Computed values

Cl on O's site next to S on O's site in wurtzite ZnO [P63mc] was studied in HSE, where its net spin moment (charge +1) equals 0 μB.